First-principles data

A Cl substitutional on S (site 5 of 5) in HgSn2Pb2S5 (Cm, no. 8) (substitution level 1/15) was studied in optPBE-vdW (remark: doubtful: it includes the strain energy of another functional's geometry), where its substitution energy equals -0.38 eV.
A (110) film of LaY4Au5 (about 10 Å thick) was studied in DFT (PBEsol), where its work function equals 3.26 eV.